Computed values

Formula, Symmetry, System, Functional, Remark, Result
bare Mo(110), -, "one impact of a neutral 15 eV Ar atom, incident along the normal, aimed at a point 0.1 Å from the middle of the widest gap between the top atoms, on a line that passes 1.56 Å from Mo at the top and 1.72 Å from Mo at the top, slab at 0 K, at the moment of the greatest force on the projectile", r²SCAN+rVV10 on r²SCAN geometries, "not checked against measurements; one trajectory, not a mean", P.E. w.r.t. the resting slab and a non-interacting projectile 10.08 eV
vapor-phase elimination of atomic H from CoHF to give CoF, -, -, r²SCAN-D4//ωB97X-D3(BJ), not checked against measurements; a ground state's spin is unsure, "bond strength (BDE, 0 K) 2.85 eV"
GaN, -, "N-on-Ga antisite, charge +1, C3v symmetry, atom: the defect's N, with 3 N as neighbours", DFT (r2SCAN), -, largest eigenvalue of the on-site force-constant matrix (all other atoms held fixed) 21.5 eV/Å²; on-site force constant along the intermediate principal axis (all other atoms fixed) 20.0 eV/Å²; smallest eigenvalue of the on-site force-constant matrix with all other atoms held fixed 11.6 eV/Å²
isolated slab with 4 metal-atom layers built from bulk P21/c HfO2 in the (011) orientation, -, clean surface, r²SCAN+rVV10, this method missed its lab check, "Δd_1,2/d_bulk (cation layers counted from the surface, average of both surfaces) -21.9 %; Δd_2,3/d_bulk (cation layers counted from the surface, average of both surfaces) 12.6 %"
Si₂Ge≡Ge• centre near the SiO2/relaxed Si0.5Ge0.5(001) interface, -, "1.4 Å into the Si0.5Ge0.5 from interface 1, total charge 0, reaction: Ge• + H2 → Ge-H + H", DFT (r2SCAN), "one path at one site in one model; the released atom ends up bonded, not free; the same calculation in HSE06 missed its lab check", "ΔE‡ (forward) 1.32 eV; activation energy for the reverse reaction, E_a,r 0.93 eV; reaction energy, ΔE 0.39 eV"
Si-substituted ZrO2 with the tetragonal P42/nmc structure and an Si cation fraction of 9.38%, -, "zero external stress, random alloy modelled by one Zr29Si3O64 SQS", r²SCAN+rVV10, -, volume/cation 33.36 Å^3
H2O + GeCl3(OGeH3) → GeH3(OH) + GeCl3(OH) (in water), -, "in pure water, 1 M undissociated molecules, continuum solvation only", ωB97M-V/SMD//B3LYP-D4, checked against only a few measurements, G(products) − G(reactants) at 25 °C 4.1 kJ/mol; electronic reaction energy 17.9 kJ/mol
"HfO2 in the tetragonal P42/nmc structure with Sr replacing 6.25% of the cations, charge-balanced by vacancies on 3.12% of the O sites", -, "ε_xx = ε_yy = 0% referred to the polar phase's (001) plane, this phase's own lowest-energy orientation, one SQS realization, Hf30Sr2O62", r²SCAN+rVV10, "the tetragonal cell is distorted, and is tetragonal only on average", effective coordination number of Sr 7.3; mean bond length around Sr 2.497 Å; effective coordination number of Hf 6.5; mean bond length around Hf 2.129 Å; effective coordination number of O 3.3; mean bond length around O 2.136 Å
gas-phase reaction Rh(EtCp)(cod) → RhH(cod) + cyclo[C(CHCH3)CHCHCHCH], -, "cod: 1,5-cyclooctadiene", transition-state theory on r²SCAN-D4//PBE0-D3(BJ) with Lindemann falloff, the same calculation in ωB97M-V missed its lab check on main-group rates; the saddle lies below the separated products, log10 of the pressure-dependent rate constant in s⁻¹ at 300 °C and 100 Pa of N2 -14.4
an adlayer of Me-amd on Ru(10-15), -, "1.69 nm² cell, Me-amd: N,N'-dimethylacetamidinate", rev-vdW-DF2, -, work function of the adsorbate-covered surface at 0.6 per nm² 4.16 eV; average net Bader charge on each adsorbate at 0.6 nm^-2 -0.31 e; work function of the adsorbate-covered surface at 1.2 per nm² 3.67 eV; average net Bader charge on each adsorbate at 1.2 nm^-2 -0.35 e; work function of the adsorbate-covered surface at 1.8 per nm² 3.34 eV; average net Bader charge on each adsorbate at 1.8 nm^-2 -0.40 e
monoclinic ZrO2, P21/c, "Mg on Zr's site, charge -2", hybrid DFT (HSE06), -, distance between Mg and its 7th closest O neighbour 2.48 Å; spring constant along the line from magnesium to the 7th closest oxygen atom -1.7 eV/Å²
a free-standing (100) film of 8 cation layers cut from polar orthorhombic (Pca21) Hf0.5Zr0.5O2, -, "polar axis c, Hf and Zr in alternate planes, in-plane lattice relaxed, with areas as cut, bare, faces named by its polarization as cut", r²SCAN+rVV10, "not checked against measurements; the film left that phase as it relaxed, and what it became depends on the search; the k-mesh can miss a band edge", ionization energy at the positive polar face 8.33 eV; ionization energy of the negative polar surface 8.33 eV; EA (positive polar face) 3.88 eV; EA (negative polar face) 3.88 eV; calculated band gap (counting any surface states) 4.45 eV
H2SO4-assisted hydrolysis of the Si–O bond in Si(CH3)(OH)2-OSiH3 (a low-k organosilicate cluster model) in aqueous solution, -, "explicit solvation by 3 extra waters, 1 molar etchant in preassociated form, associative channel", PBE0-D3(BJ)/SMD//B3LYP-D4, this method missed its lab check, "product-complex free energy at 25 °C, referenced to the free reactants 22.2 kJ/mol"
ferroelectric LiNbO3, R3c, "Ru at an interstitial site, Δμ_i = 0 for all elements, relative to the elemental phases", hybrid DFT (HSE06), a lower state may be missing; an unsure finite-size correction; a hybrid suits this metal reservoir poorly; not checked against measurements, formation energy at the VBM for charge state +6 -12.57 eV
"GeCl4 adsorbed on hydroxylated α-Al2O3(0001), with 15.3 bridging OH per nm²", -, "coverage 0.73 per nm², intact", rev-vdW-DF2//r²SCAN+rVV10, not checked against measurements, adsorption energy (negative if bound) -0.43 eV
Sc3GaC, Pm-3m, DFT-r2SCAN optimised crystal structure, LAK + Boltzmann transport with a constant mean free path, "the same calculation in r2SCAN missed its lab check; its Fermi surface is small, so slight doping could change this greatly", apparent Hall density at T = 295 K based on the magnitude of the average R_H 0.0482 ×10²² cm⁻³; Hall mobility per nm of mean free path at 295 K 6.60 cm² V⁻¹ s⁻¹
amorphous In-Ga-Zn-O (In:Ga:Zn = 1:3:2), -, "Ga atom (bonded to 5 O; 3.68 Å from the defect) at an O vacancy holding one H (charge -1; as H on metal; the missing O was bonded to 1 Ga and 3 Zn; nearest metals Ga at 1.6 Å, Zn at 1.6 Å, Ga at 2.0 Å, Ga at 3.2 Å and Ga at 3.3 Å)", DFT (r2SCAN), "such values missed their lab check; a learned potential made the glass; it may ionize in a larger cell; metals trap two of the electrons, and in HSE06 such forms are almost never as stable as charge +1", ⁷¹Ga C_Q 35.5 MHz; asymmetry parameter η of the electric field gradient tensor 0.31
second intermediate of Ta-O bond breaking in the aqueous etching of Ta2O5 by H2SO4 (modeled with the TaO(OH)2-OTaO(OH)2 cluster), -, "3 further explicit waters, etchant at 1 mol/L, its parts already together, a path on which the metal first binds the new group; at this point: with the bond whole and a new group other than water on the metal", B3LYP-D4/C-PCM, -, r(Ta–O_leaving) 2.107 Å
gas-phase reaction Ca(NMe2)2 → CaH(NMe2) + MeN=CH2, -, -, CCSD(T)//PBE0-D3(BJ), not checked against measurements, enthalpy of reaction at 298 K 158.0 kJ/mol
reaction Ru(Me-amd)2(CO)2* → Ru(CH3NC(CH3)NCH2)(Me-amd)(CO)2* + H* on Ru/Si-terminated CsCl-type RuSi(110), -, "Me-amd: N,N'-dimethylacetamidinate", optB88-vdW//rev-vdW-DF2, "the same calculation in rev-vdW-DF2 missed its lab check; no saddle, and the path may rise further", "activation energy along the proposed path, from the adsorbed reactant 0.59 eV; apparent barrier along the proposed path, referenced to the gas-phase reactant -0.52 eV"
SiHI_ads → SiH_ads + I_ads on silicon-terminated CoSi2(111), -, -, harmonic transition-state theory on optB88-vdW//rev-vdW-DF2, the same calculation in rev-vdW-DF2 missed its lab check on barriers, log10 of the forward rate constant in s⁻¹ at 200 °C 8.5; log10 of the forward rate constant in s⁻¹ at 300 °C 9.3; log10 of the forward rate constant in s⁻¹ at 400 °C 9.8; log10 of the backward rate constant in site⁻¹ s⁻¹ at 300 °C and unit coverages 7.9
gaseous TiH(OtBu)3, -, -, PBE0-D3(BJ), -, "Ti-L bond length (L bound through H) 1.707 Å; Ti-L bond length (L bound through O) 1.773 Å; intrinsic atomic orbital (IAO) charge of the central Ti atom 1.33 e; q_Bader(Ti), central atom 2.18 e"
an isolated pair of neutral Sc and Ga atoms, -, "lowest electronic state found, relative to the separate atoms", scalar-relativistic r²SCAN, not checked against measurements, interaction energy ΔE_int at 1.8 Å 2.893 eV; interaction energy ΔE_int at 2 Å 0.517 eV; interaction energy ΔE_int at 2.2 Å -0.767 eV; interaction energy ΔE_int at 2.4 Å -1.334 eV
gas-phase reaction SiH3(NMe2) + HF → SiH2F(NMe2) + H2, -, -, ωB97M-V//PBE0-D3(BJ), not checked against measurements; the barrier from the reactants' complex may be much higher, single-step enthalpy barrier at 298 K from separated reactants 99.2 kJ/mol; one-step Gibbs free energy barrier at 298 K and 1 bar relative to the separated reactants 142 kJ/mol; one-step Gibbs free energy barrier at 500 K and 1 bar relative to the separated reactants 173 kJ/mol; one-step Gibbs free energy barrier at 700 K and 1 bar relative to the separated reactants 203 kJ/mol